Simulation summary

Formula & Case & Method & Result \\
\hline
gaseous SiOBr2 & name: dibromooxosilicon & ωB97M-V//ωB97X-D3(BJ) & positive-ion energy change on relaxing from the neutral's geometry -0.53 eV; E(anion//anion) − E(anion//neutral) -1.34 eV \\
gaseous Zn(NEt2)2 & name: bis(diethylamido)zinc & ωB97M-V//ωB97X-D3(BJ) & positive-ion energy change on relaxing from the neutral's geometry -0.22 eV \\
gaseous SiCl2(CO) & name: carbonyldichlorosilicon & ωB97M-V//ωB97X-D3(BJ) & positive-ion energy change on relaxing from the neutral's geometry -0.86 eV; E(anion//anion) − E(anion//neutral) -0.97 eV \\
gaseous SnMe2(NH2) & name: amidodimethyltin & ωB97M-V//ωB97X-D3(BJ) & positive-ion energy change on relaxing from the neutral's geometry -0.98 eV; E(anion//anion) − E(anion//neutral) -0.61 eV \\
gaseous Se(iPr) & name: isopropylselenium & ωB97M-V//ωB97X-D3(BJ) & positive-ion energy change on relaxing from the neutral's geometry -0.04 eV; E(anion//anion) − E(anion//neutral) -0.05 eV \\
gaseous BCl2(StBu) & name: (tert-butanethiolato)dichloroborane & ωB97M-V//ωB97X-D3(BJ) & positive-ion energy change on relaxing from the neutral's geometry -0.44 eV \\
gaseous CoI & name: cobalt monoiodide & ωB97M-V//ωB97X-D3(BJ) & positive-ion energy change on relaxing from the neutral's geometry -0.01 eV \\
gaseous ZrCl3(Me-amd) & name: trichloro(N,N'-dimethylacetamidinato)zirconium & ωB97M-V//ωB97X-D3(BJ) & positive-ion energy change on relaxing from the neutral's geometry -0.41 eV; E(anion//anion) − E(anion//neutral) -0.39 eV \\
gaseous TaF5 & name: tantalum pentafluoride & ωB97M-V//ωB97X-D3(BJ) & positive-ion energy change on relaxing from the neutral's geometry -1.71 eV; E(anion//anion) − E(anion//neutral) -0.91 eV \\
gaseous InFBr & name: bromofluoroindium & ωB97M-V//ωB97X-D3(BJ) & positive-ion energy change on relaxing from the neutral's geometry -1.01 eV; E(anion//anion) − E(anion//neutral) -0.52 eV \\
gaseous IrBr(CO)2 & name: bromodicarbonyliridium & ωB97M-V//ωB97X-D3(BJ) & positive-ion energy change on relaxing from the neutral's geometry -0.31 eV; E(anion//anion) − E(anion//neutral) -0.42 eV \\
gaseous Te(CF3)2 & name: bis(trifluoromethyl)tellurium & ωB97M-V//ωB97X-D3(BJ) & positive-ion energy change on relaxing from the neutral's geometry -0.26 eV; E(anion//anion) − E(anion//neutral) -0.82 eV \\
gaseous MeSH & name: methanethiol & ωB97M-V//ωB97X-D3(BJ) & positive-ion energy change on relaxing from the neutral's geometry -0.04 eV \\
gaseous GaMe(NH3) & name: ammine(methyl)gallium & ωB97M-V//ωB97X-D3(BJ) & positive-ion energy change on relaxing from the neutral's geometry -0.40 eV \\
gaseous AsHBr & name: bromohydridoarsenic & ωB97M-V//ωB97X-D3(BJ) & positive-ion energy change on relaxing from the neutral's geometry -0.11 eV; E(anion//anion) − E(anion//neutral) -0.12 eV \\
gaseous Ta(NH2)4 & name: tetraamidotantalum & ωB97M-V//ωB97X-D3(BJ) & positive-ion energy change on relaxing from the neutral's geometry -0.67 eV \\
gaseous AlH3(CO) & name: carbonyltrihydridoaluminium & ωB97M-V//ωB97X-D3(BJ) & change in cation energy upon optimization from the neutral structure to loosely bound fragments -1.87 eV \\
gaseous SiMe2(OEt) & name: ethoxodimethylsilicon & ωB97M-V//ωB97X-D3(BJ) & positive-ion energy change on relaxing from the neutral's geometry -1.26 eV; E(anion//anion) − E(anion//neutral) -0.62 eV \\
gaseous TiF3(NMe2) & name: (dimethylamido)trifluorotitanium & ωB97M-V//ωB97X-D3(BJ) & positive-ion energy change on relaxing from the neutral's geometry -0.60 eV; E(anion//anion) − E(anion//neutral) -0.79 eV \\
gaseous ZnMe2(PMe3) & name: dimethyl(trimethylphosphine)zinc & ωB97M-V//ωB97X-D3(BJ) & positive-ion energy change on relaxing from the neutral's geometry -1.00 eV \\
gaseous RuI(CO)4 & name: tetracarbonyliodoruthenium & ωB97M-V//ωB97X-D3(BJ) & positive-ion energy change on relaxing from the neutral's geometry -0.29 eV; E(anion//anion) − E(anion//neutral) -0.46 eV \\
gaseous Mg(O2CH) & name: (formato)magnesium & ωB97M-V//ωB97X-D3(BJ) & positive-ion energy change on relaxing from the neutral's geometry -0.15 eV; E(anion//anion) − E(anion//neutral) -0.15 eV \\
gaseous P(CF3)2 & name: bis(trifluoromethyl)phosphorus & ωB97M-V//ωB97X-D3(BJ) & energy change of the cation on relaxation from the neutral geometry (with rearrangement) -2.14 eV; E(anion//anion) − E(anion//neutral) -0.25 eV \\
gaseous CH2(SiH3)2 & name: 1,3-disilapropane & ωB97M-V//ωB97X-D3(BJ) & positive-ion energy change on relaxing from the neutral's geometry -0.98 eV \\